* tetragonal SrPdSi$_{3}$ (I4mm, no. 107): HSE06 computed band gap 0.00 eV
* hexagonal Hf$_{3}$Zr$_{3}$GeSi$_{2}$ (P$\bar{6}$2m, no. 189): MN15-L density of states within about 0.4 eV of the Fermi level 0.621 states/eV per atom
* orthorhombic In$_{3}$P$_{2}$Sb (Cmc2$_{1}$, no. 36), (110) slab, thickness t = 8.4 Å: HSE06 mean distance to the nearest neighbour 2.566 Å, distance between the film's outermost nuclei 7.789 Å, shortest distance between two atoms 2.486 Å
* ilmenite-type LiNbO$_{3}$ (R$\bar{3}$, no. 148), bismuth at the niobium position, 1/8 substitution: r2SCAN substitution energy 7.85 eV
* orthorhombic BaGa$_{2}$Se$_{4}$ (Cccm, no. 66), sulfur at the selenium position (site 1 of 2), 1/16 substitution: PBEsol+D3 (remark: doubtful: it includes the strain energy of another functional's geometry) substitution energy -0.31 eV
* tetragonal Sr$_{4}$RuFe$_{3}$O$_{12}$ (P4/mmm, no. 123): HSE06 (remark: doubtful: the cells may be in different spin or electronic states, so their differences needn't come from the stated change) density of states within about 0.4 eV of the Fermi level 0.027 states/eV per atom, spin polarisation near the Fermi level 59.91 %, largest spin moment on one atom 4.048 μB
* tetragonal FePd$_{2}$Zn (P4/mmm, no. 123), (110) slab, thickness t = 5.9 Å: PBEsol mean distance to the nearest neighbour 2.580 Å, distance between the film's outermost nuclei 4.260 Å, shortest distance between two atoms 2.539 Å
* monoclinic Ni$_{6}$Cu$_{4}$Sn$_{3}$Bi (Cm, no. 8), gallium at the tin position (8-fold site), 1/9 substitution: HSE06 substitution energy -0.46 eV